compound & space group & system & theory & result \\
\hline
CaO$_2$ & Cmcm & under biaxial strain of +1.5% in the (001) plane & r2SCAN meta-GGA & elastic strain energy 2.561 meV atom⁻¹; mean in-plane stress (negative in compression) 2.276 GPa \\
Hg$_2$Be$_2$STe$_3$ & Pmm2 & under biaxial strain of -1% in the (001) plane & optB86b-vdW & elastic strain energy 1.093 meV atom⁻¹; mean in-plane stress (negative in compression) -0.660 GPa \\
GaRbH$_4$ & F$\bar{4}$3m & (111) biaxial strain, ε$_∥$ = +1%, ε$_⊥$ = 0 & r2SCAN meta-GGA & elastic strain energy 0.257 meV atom⁻¹; mean in-plane stress (negative in compression) 0.229 GPa \\
CsFrAt$_2$ & P4/mmm & under biaxial strain of +0.8% in the (001) plane & optB86b-vdW & elastic strain energy 0.487 meV atom⁻¹; mean in-plane stress (negative in compression) 0.201 GPa \\
PtSnHfSe$_6$ & R3 & (0001) biaxial strain, ε$_∥$ = +2.4%, ε$_⊥$ = 0 & r2SCAN+rVV10 & elastic strain energy 11.59 meV atom⁻¹; mean in-plane stress (negative in compression) 2.972 GPa \\
BSiPN$_4$ & R3 & under biaxial strain of +3% in the (10$\bar{1}$0) plane & PBEsol+D3 & elastic strain energy 28.57 meV atom⁻¹; mean in-plane stress (negative in compression) 12.38 GPa \\
Sn$_2$CuAu$_2$Ni & Immm & +2.25% uniaxial deformation along [001], cell otherwise fixed & PET-OMat-S (machine-learned potential) & elastic strain energy 4.664 meV atom⁻¹; σ (uniaxial, tension positive) 3.532 GPa \\
MoW$_4$Ta$_2$ & R$\bar{3}$m & ε_[0001] = +1.6%, uniaxial & EAM (force field) & elastic strain energy 4.038 meV atom⁻¹; σ (uniaxial, tension positive) 4.872 GPa \\
TiZnO$_3$ & P$\bar{1}$ & (001) biaxial strain, ε$_∥$ = +2%, ε$_⊥$ = 0 & rigid-ion Morse (force field) & elastic strain energy 7.117 meV atom⁻¹; mean in-plane stress (negative in compression) 3.874 GPa \\
Al$_3$P$_2$As & P3m1 & ε_[1$\bar{1}$00] = -0.75%, uniaxial & WC & elastic strain energy 0.443 meV atom⁻¹; σ (uniaxial, tension positive) -0.874 GPa \\
Ga$_2$InBSb$_3$P & Cm & (010) biaxial strain, ε$_∥$ = +2%, ε$_⊥$ = 0 & r2SCAN meta-GGA & elastic strain energy 8.827 meV atom⁻¹; mean in-plane stress (negative in compression) 2.642 GPa \\
wurtzite-stannite Cu$_2$MgSiSe$_4$ & - & sheared by +2.25% between the [010] and [100] axes & vdW-DF3-opt1 & elastic strain energy 0.747 meV atom⁻¹; shear stress 0.480 GPa \\
B19 AuTi & Pmma & under biaxial strain of +1% in the (001) plane & PET-OMat-S (machine-learned potential) & elastic strain energy 1.929 meV atom⁻¹; mean in-plane stress (negative in compression) 1.807 GPa \\
Zn$_5$MgO$_6$ & P$\bar{3}$m1 & ε_[0001] = -0.5%, uniaxial & r2SCAN meta-GGA & elastic strain energy 0.198 meV atom⁻¹; σ (uniaxial, tension positive) -1.311 GPa \\
ZnSe & - & ε_[110] = +1.5%, uniaxial & r2SCAN meta-GGA & elastic strain energy 1.210 meV atom⁻¹; σ (uniaxial, tension positive) 1.185 GPa \\
SiC & C2/m & -1.2% uniaxial strain along [100] & GFN1-xTB (tight binding) & elastic strain energy 1.819 meV atom⁻¹; σ (uniaxial, tension positive) -4.221 GPa \\